DFT results

NbOF3 [Cmcm] / r2SCAN+rVV10 shifted to the HSE06 gap / static refractive index n(0) 1.85 / high-frequency dielectric constant ε∞ 3.43 / index of refraction at 589 nm 1.90 / optical anisotropy Δn in the long-wavelength limit 0.139 / Δn at 589 nm 0.178 / Abbe number 25
Rb3BiSb2O6 [P-3m1] / DFT-HSE06 / theoretical bandgap 2.43 eV